{"compound": "Sc₂HfTi₃N₆", "space_group": "#12", "method": "r2SCAN meta-GGA", "CIE 1976 lightness": 71, "redness (a*)": 19, "colour coordinate b*": 40, "chroma C*": 44}